* silicon substituted for nickel at the Σ11 (113)[1-10] symmetrical tilt grain boundary in fluorite-structured NiSi2, one antisite atom per 0.72 nm²: PBEsol (remark: not checked against measurements) E_seg,min (from a substitutional site in bulk NiSi2, negative if bound) -0.54 eV